Computed values

Task: estimate the DD-r2SCAN result for Sc on Hf's site next to Si on Hf's site in monoclinic HfO2 in P21/c (in its lowest form at each charge) (remark: the supercell may bias an open shell's anisotropy; not checked against measurements).
Answer: lowest eigenvalue of the elastic dipole tensor in charge state -2, with the Fermi level at the VBM (positive for lattice expansion) -1.1 eV, P2 (principal elastic dipole components ordered P1 ≤ P2 ≤ P3, positive = expansive), q = -2, EF = E_VBM 6.4 eV and highest elastic dipole principal value for the defect with charge -2, Fermi level at the top of the valence band (expansion positive) 13.9 eV

Task: estimate the r2SCAN meta-GGA result for Ga on Al's site next to interstitial O in α-Al2O3 in R-3c (in its lowest form at each charge) (remark: the supercell may bias an open shell's anisotropy; not checked against measurements).
Answer: lowest eigenvalue of the elastic dipole tensor in charge state +1, with the Fermi level at the VBM (positive for lattice expansion) 13.8 eV, P2 (principal elastic dipole components ordered P1 ≤ P2 ≤ P3, positive = expansive), q = +1, EF = E_VBM 16.8 eV and highest elastic dipole principal value for the defect with charge +1, Fermi level at the top of the valence band (expansion positive) 29.2 eV

Q: What does r2SCAN meta-GGA give for the F–Ti complex (F_i–Ti_Si) in 4H-silicon carbide (most favourable atomic arrangement for each defect charge) (remark: not checked against measurements)?
A: The lowest eigenvalue of the elastic dipole tensor in charge state +1, with the Fermi level at the VBM (positive for lattice expansion) is 19.0 eV, the P2 (principal elastic dipole components ordered P1 ≤ P2 ≤ P3, positive = expansive), q = +1, EF = E_VBM is 19.0 eV and the highest elastic dipole principal value for the defect with charge +1, Fermi level at the top of the valence band (expansion positive) is 27.2 eV.

Q: What does r2SCAN meta-GGA give for the Zn–Mg complex (Zn_Ga–Mg_Ga) in wurtzite gallium nitride in P63mc, No. 186 (most favourable atomic arrangement for each defect charge) (remark: the pair may not be bound; not checked against measurements)?
A: The lowest eigenvalue of the elastic dipole tensor in charge state -2, with the Fermi level at the VBM (positive for lattice expansion) is 4.7 eV, the P2 (principal elastic dipole components ordered P1 ≤ P2 ≤ P3, positive = expansive), q = -2, EF = E_VBM is 4.9 eV and the highest elastic dipole principal value for the defect with charge -2, Fermi level at the top of the valence band (expansion positive) is 9.3 eV.